Calculated properties

We ran r2SCAN on tetragonal intermetallic TiNb2Zn in P4/mmm, #123 and found that its plasma energy is 4.32 eV, its r.m.s. Fermi speed is 3.69 ×10⁵ m/s, its resistivity–mean free path product (ρλ) is 10.6 ×10⁻¹⁶ Ω m², its smallest intraband plasma frequency is 4.17 eV, its maximum Drude plasma frequency is 4.39 eV and its ρλ product along the best axis is 10.5 ×10⁻¹⁶ Ω m².

When Au6ZnGa2 in C2/m is calculated with r2SCAN, the plasma energy is 5.89 eV, the r.m.s. Fermi speed is 9.92 ×10⁵ m/s, the resistivity–mean free path product (ρλ) is 14.7 ×10⁻¹⁶ Ω m², the smallest intraband plasma frequency is 5.13 eV, the maximum Drude plasma frequency is 6.68 eV and the ρλ product along the best axis is 11.6 ×10⁻¹⁶ Ω m².